Computed values

gaseous Fe(NO), name: nitrosyliron / CCSD(T)//ωB97X-D3(BJ) (remark: not checked against measurements) / vertical electron detachment energy of the anion 1.46 eV
gaseous RuCl3Br, name: bromotrichlororuthenium / B2GP-PLYP-D3(BJ)//ωB97X-D3(BJ) (remark: not checked against measurements) / vertical electron detachment energy of the anion 4.59 eV
gaseous TaFCl2, name: dichlorofluorotantalum / B2GP-PLYP-D3(BJ)//ωB97X-D3(BJ) (remark: not checked against measurements) / vertical electron detachment energy of the anion 1.46 eV
gaseous Fe(CO)2(NO)2, name: dicarbonyldinitrosyliron / B2GP-PLYP-D3(BJ)//ωB97X-D3(BJ) (remark: not checked against measurements; not a one-electron transition, so may not be a spectrum's first strong band) / vertical electron detachment energy of the anion 2.67 eV
gaseous SiH2F2, name: difluorosilane / CCSD(T)//ωB97X-D3(BJ) (remark: not checked against measurements; the ion is at best metastable) / vertical electron detachment energy of the anion 1.50 eV
gaseous Me2SO2, name: dimethyl sulfone / ωB97M-V//ωB97X-D3(BJ) (remark: not checked against measurements; the ion is at best metastable) / negative-ion vertical detachment energy (ion made up of loosely held fragments) 2.91 eV
gaseous CNMe, name: methyl isocyanide / B2GP-PLYP-D3(BJ)//ωB97X-D3(BJ) (remark: not checked against measurements; the ion is at best metastable) / negative-ion vertical detachment energy (ion made up of loosely held fragments) 4.17 eV
gaseous WH2Cl3, name: trichlorodihydridotungsten / ωB97M-V//ωB97X-D3(BJ) (remark: not checked against measurements) / vertical electron detachment energy of the anion 3.27 eV
gaseous S3, name: trisulfur / ωB97M-V//ωB97X-D3(BJ) (remark: not checked against measurements; spin-contaminated) / vertical electron detachment energy of the anion 2.63 eV
gaseous AlCl2(Me-amd), name: dichloro(N,N'-dimethylacetamidinato)aluminium / ωB97M-V//ωB97X-D3(BJ) (remark: not checked against measurements; the ion is at best metastable) / vertical electron detachment energy of the anion 1.14 eV
gaseous Mn(MeCp)(CO)2, name: dicarbonyl(methylcyclopentadienyl)manganese / ωB97M-V//ωB97X-D3(BJ) (remark: not checked against measurements) / vertical electron detachment energy of the anion 1.51 eV
gaseous HfF, name: hafnium monofluoride / r²SCAN-D4//ωB97X-D3(BJ) (remark: not checked against measurements; includes a large, rough spin-orbit shift; more diffuse functions might bind the anion more; the ion is at best metastable) / vertical electron detachment energy of the anion 0.37 eV
gaseous HfEtCl, name: chloro(ethyl)hafnium / B2GP-PLYP-D3(BJ)//ωB97X-D3(BJ) (remark: not checked against measurements) / vertical electron detachment energy of the anion 0.89 eV
gaseous CHFClI, name: chlorofluoroiodomethane / ωB97M-V//ωB97X-D3(BJ) (remark: not checked against measurements; spin-contaminated; not a one-electron transition, so may not be a spectrum's first strong band) / negative-ion vertical detachment energy (ion made up of loosely held fragments) 3.36 eV
gaseous Rh(OH), name: hydroxorhodium / CCSD(T)//ωB97X-D3(BJ) (remark: not checked against measurements; a ground state's spin is unsure; not a one-electron transition, so may not be a spectrum's first strong band) / vertical electron detachment energy of the anion 1.18 eV
gaseous ZrCl(OMe), name: chloro(methoxo)zirconium / CCSD(T)//ωB97X-D3(BJ) (remark: not checked against measurements) / vertical electron detachment energy of the anion 1.20 eV